Formula  Symmetry  Case  Theory  Remark  Result
the aqueous equilibrium [Zr(OH)2(H2O)6]²⁺ + C7H6O3 ⇌ [Zr(C7H4O3)(H2O)6]²⁺ + 2 H2O  -  ligand, in any protonation state: salicylate  r2SCAN-D4/SMD//B3LYP-D4 with 12 explicit outer waters  not checked against measurements, and ωB97M-V/SMD's mean absolute error on binding constants is 2.5 log units  logarithm of the equilibrium constant (log_10 K) at 25 °C 8.3
amorphous InGaZnO_x (In/Ga/Zn molar ratio 2/3/1)  -  Ga atom (neighbours O at 1.82, 1.82, 1.84 and 1.93 Å; nearest metal Ga at 3.27 Å; 2.44 Å from the defect) at interstitial H (charge +1; as a hydroxyl; nearest metals Ga at 2.4 Å, Ga at 2.7 Å, Ga at 2.7 Å, Ga at 3.4 Å and In at 3.5 Å)  LAK ΔSCF on r2SCAN geometries  not checked against measurements; a learned potential made the glass; without the cell's charged background, about 0.2 eV higher per unit of positive charge  ΔEB(Ga 2p) with respect to the pristine-film Ga average 0.20 eV
HfB2  P6/mmm  Cr migration by the vacancy mechanism, on Hf's site, paired with a vacancy of Hf, rich limits set by the pure elements or spontaneous vacancies, ignoring other compounds  PBEsol on r2SCAN geometries  the same calculation in r2SCAN missed its lab check; may not be converged with the cell's size; diffusion in real samples may be far faster  Ea for diffusion, equilibrium cv, Hf-rich 10.53 eV; Ea for diffusion, equilibrium cv, B-rich 7.30 eV
amorphous Ga-Zn oxide (Ga:Zn = 1:1)  -  O atom (neighbours Ga at 1.81 Å (which has 4 O), Zn at 1.92 Å (4 O), Zn at 2.01 Å (4 O); 3.58 Å from the defect) at an O vacancy holding one H (charge -1; as H on metal; the missing O was bonded to 2 Ga and 2 Zn; nearest metals Ga at 1.7 Å, Zn at 2.1 Å, Ga at 2.3 Å, Zn at 2.4 Å and Zn at 2.8 Å)  r2SCAN ΔSCF  not checked against measurements; a learned potential made the glass; it may ionize in a larger cell; metals trap two of the electrons; without the cell's charged background, about 0.2 eV higher per unit of positive charge  ΔEB(O 1s) with respect to the pristine-film O average -0.62 eV